## reaction of adsorbed Ta(CH₃CH(CH₂)CH₃)Cl₄ with adsorbed H to give adsorbed TaCl₄ and CH₃CH(CH₃)CH₃ on Al-terminated Al₃Ta(110)
rev-vdW-DF2 results
remark: this method puts whole depositions too far uphill; the program warned about an electronic state
surface reaction energy ΔE, each adsorbate in its own cell: -1.60 eV

## reaction TiBr4* + SiCl3* → TiBr3* + SiBrCl3* on Si/Ti-terminated C54-TiSi2(131) (axes a < b < c)
rev-vdW-DF2 results
remark: this method puts whole depositions too far uphill
surface reaction energy ΔE, each adsorbate in its own cell: 1.69 eV

## SiH₂F₂* -> SiH₂F* + F* on PtSi(011) with Si termination, in the b < a < c setting
RPBE//rev-vdW-DF2 results
remark: not checked against measurements
surface reaction energy ΔE, each adsorbate in its own cell: -1.06 eV

## otherwise H-covered Si(001)-2×1 with unrebonded SB steps, reaction SiH2(g) → SiH2* (addition to dangling bonds; the Si atom bridges the two sites) at two neighbouring atoms of a step's edge (bare Si and bare Si), 4.73 nm² cell
HSE06-D3(BJ)//r²SCAN+rVV10 results
remark: not checked against measurements; a structure isn't fully relaxed
reaction energy ΔE, separated reactants → product: -4.07 eV